Computed values

| compound | space group | method | modulus of rigidity (G) [GPa] | Young's modulus (Y) [GPa] | experiment |
|---|---|---|---|---|---|
| B36CSi9Sr3 | R3m | DFT (r2SCAN) | 161 | 364 | - |
| D024 HfPd3 | - | DFT (r2SCAN) | 90 | 235 | - |
| ordered Mg0.8Zn0.2Se | R3m | r2SCAN+rVV10 | 19 | 50 | - |
| Ni2In-type GeMnNi | - | DFT (r2SCAN) | 67 | 172 | - |
| HfNi2B2 | I4/mmm | DFT (r2SCAN) | 158 | 392 | - |
| CrO6Sc3 | R-3 | r2SCAN+U | 87 | 227 | - |
| Hf6NO | R-3 | DFT (r2SCAN) | 89 | 225 | - |
| Γ phase (Fe4Zn9) | - | DFT (r2SCAN) | 52 | 135 | - |
| Ag2ZnSiSe4 | I-4 | DFT (r2SCAN) | 16 | 44 | - |
| Cr8Ru | R-3 | DFT (r2SCAN) | 117 | 268 | - |
| Nb2O8TiZn | P2 | r2SCAN+rVV10 | 65 | 174 | - |
| orthorhombic lithium titanium oxyphosphate | - | r2SCAN+U | 66 | 166 | - |
| Al3Ca2Li | R-3m | DFT (r2SCAN) | 36 | 86 | - |
| In2Pt2Sc | P-3m1 | r2SCAN+rVV10 | 52 | 139 | - |
| Bi3InO6 | R-3 | DFT (r2SCAN) | 32 | 84 | - |
| GeInNi2 | P21/m | DFT (r2SCAN) | 49 | 130 | - |
| Fe4Nb4Si7 | I4/mmm | DFT (r2SCAN) | 128 | 315 | - |
| ILaTe | Pmmn | DFT (r2SCAN) | 8 | 19 | - |
| OZn2Zr4 | P4/mmm | DFT (r2SCAN) | 45 | 121 | - |
| MgTc | P4/nmm | r2SCAN+rVV10 | 78 | 186 | - |
| β-trimagnesium diarsenide | P-3m1 | DFT (r2SCAN) | 26 | 69 | - |
| Ge2Mg6Si | Immm | DFT (r2SCAN) | 50 | 116 | - |
| Hf2MoO6 | P-1 | r2SCAN+U | 115 | 297 | - |
| LaRh3Sb2 | C2/m | DFT (r2SCAN) | 55 | 146 | - |
| ordered ZnSn0.5Si0.5Sb2 | I-4 | DFT (r2SCAN) | 30 | 76 | - |
| Ir5Pt | P4/mmm | DFT (r2SCAN) | 196 | 496 | - |
| Co4Ga5Mn | P4/mmm | DFT (r2SCAN) | 76 | 196 | - |
| C3Mn2Th2 | C2/m | DFT (r2SCAN) | 69 | 172 | - |
| CuHg3Se4 | I-42m | DFT-PBEsol | 15 | 41 | - |
| N3ReSr | P21/c | r2SCAN+rVV10 | 29 | 74 | - |
| As2BaBi | C2/m | r2SCAN+rVV10 | 22 | 56 | - |
| dicobalt silicate | Pnma | DFT (r2SCAN) | 60 | 159 | shear modulus = 62 GPa (olivine, single crystal, 298 K, Hill average of single-crystal constants, resonance) |